alpha-Na2UO4 | r2SCAN | longest U–X distance (X = first-shell neighbor) 1.918 Å
UIr [P21/c], +1.5% uniaxial strain along [010] | PBEsol | longest U–X distance (X = first-shell neighbor) 3.011 Å | average transverse strain -0.511 %